DFT results

Calculations on Bi₆TeO₁₂ (space group R3̄) with HSE06 hybrid DFT yield a cell parameter a of 10.58 Å and a c lattice constant of 9.315 Å.
Calculations on a (100)-oriented TaNb₂Al₉ surface (space group C2/m) (12.8 Å thick film) with GGA-PBEsol yield a N(E) within ~0.2 eV of E_F of 0.630 states/eV per atom.
With PET-MAD-S 1.6+D3(BJ) (machine-learned potential), we obtain for SrCa5S6 (space group C2/m) (remark: without LO-TO splitting) a maximum zone-center phonon frequency (no LO-TO splitting) of 274 1/cm.
Calculations on a neutral Se vacancy (site 6 of 7) in TaW3SSe7 (space group P3m1) (36-atom cell, from the pure elements) with r2SCAN+rVV10 yield a ΔE_f of 3.44 eV.
Calculations on the (110) surface of Fr2TeS2 (space group Cmc21) (12.8 Å film) with HSE06 hybrid DFT yield a calculated minimum direct band gap of 2.464 eV.
As measured, undoped ZnSiAs2 (chalcopyrite, I-42d) has a band gap of 1.7 eV (298 K). With r2SCAN meta-GGA, we obtain for Mn substituting for Si in chalcopyrite ZnSiAs₂ (space group I4̄2d) (1/10 substitution) a calculated maximum bandgap in the neighbourhood of the Fermi energy of 0.892 eV and a calculated gap between the highest occupied and lowest unoccupied levels of 0.000 eV.
With GGA-PBEsol, we obtain for a thin (001)-oriented layer of Hf₂Ta₃ (~9 Å slab cut parallel to {433} of the cubic parent structure, with Sc occupying the outermost Hf sites) a work function Φ of 3.25 eV.
Calculations on the (001) surface of CeTeCl (space group P4/nmm) (8.1 Å film) with HISS (remark: doubtful) yield a calculated electronic band gap of 1.98 eV.